crystal  case  theory  remark  Hirshfeld spin population of Ca, N↑ − N↓ [Bohr magnetons]  net spin moment [Bohr magnetons]
one Ca atom on a free-standing pristine HfSe$_{2}$ monolayer with the octahedral 1T structure  at the relaxed adatom position  r2SCAN+rVV10  the spin state depends on the k-mesh  0.02  2